Calculated properties

formula & symmetry & method & result \\
\hline
hexagonal Ba$_{3}$Sr$_{3}$As$_{2}$P$_{4}$ & P$\bar{6}$2m, hexagonal & r2SCAN+rVV10 & electron effective mass 0.44 m0 \\
orthorhombic Y$_{2}$InSi$_{2}$ & Pbam, orthorhombic & r2SCAN meta-GGA & silicon 3p occupation number per atom 2.9; occupied Si 3p band centre relative to E$_{F}$ -3.48 eV \\
orthorhombic Y$_{2}$Cu$_{3}$Zn$_{4}$ & Fmmm, orthorhombic & r2SCAN meta-GGA & heat of formation -0.3 eV per atom \\
tetragonal V$_{4}$Mn$_{5}$Fe & P4/mmm, tetragonal & r2SCAN meta-GGA & calculated band gap E$_{g}$ 0.0 eV \\